Simulation summary

NaLiPdZnO4 (P2/m) was studied in HSE06 (remark: doubtful: it includes the strain energy of another functional's geometry), where its ΔE$_{mix}$ vs. P2/m Na$_{2}$PdZnO$_{4}$ and P2/m Li$_{2}$PdZnO$_{4}$ equals 53.91 meV per atom.
LaScP (I4/mmm) was studied in r²SCAN, where its heat of formation equals -1.18 eV/atom.
Within r²SCAN, a neutral La vacancy (next to 1 As, 2 S and 3 Te) in La8AsTe4S3 (R-3m) (32-atom cell) is found to have an average outward displacement of the defect's nearest neighbors of 0.019 Å and a max. displacement of host atoms of 0.117 Å.
Within PET-MAD-S 1.6 (machine-learned potential), a Cd$_{Ga}$ center in Ga$_{4}$GeSb$_{2}$Te (I$\bar{4}$2m) (sublattice concentration 1/16) is found to have a substitution energy E$_{sub}$ of 0.55 eV.
Within HISS, the (100) surface of Rb2NiBr5 (I4mm) (14.9 Å film) is found to have an ionization energy of 7.36 eV.
Al$_{6}$CoGe$_{2}$ (P$\bar{6}$2m) was studied in PBEsol, where its calculated band-gap energy equals 0.00 eV.
the (100) MgPt$_{2}$Sc$_{2}$ surface (P4/mbm) (d$_{slab}$ = 3.7 Å) was studied in r²SCAN, where its γ$_{surf}$ equals 1.55 J/m^2.
Mg$_{5}$Se$_{4}$SrTe$_{2}$ (C2) was studied in M11, where its calculated band-gap energy equals 7.06 eV.
the (010) CdMg$_{2}$Te$_{3}$ surface (Cc) (d$_{slab}$ = 13.7 Å) was studied in HSE06, where its ionization energy equals 6.22 eV.
Within HSE06, a Cd$_{Na}$ center in CsNa$_{2}$RbS$_{2}$ (P4mm) (sublattice concentration 1/8) is found to have a calculated largest energy gap near the Fermi level of 2.643 eV and a calculated occupied-unoccupied gap of 0.000 eV.
Within r2SCAN+D3(BJ)-ATM+SOC, a V$_{Se}$[0] center (next to 2 Pd and 1 Sn) in a sheet of PdSe$_{4}$Sn (vs. pure elements, 36 atoms/cell) (remark: doubtful: it includes the strain energy of another functional's geometry) is found to have a formation energy of 1.28 eV.
The point defect Pt_Ir in tetragonal Ti2CrIr (P4/mmm) (1 in 8) was studied in LDA (remark: doubtful: it includes the strain energy of another functional's geometry), where its substitution energy E$_{sub}$ equals 0.74 eV.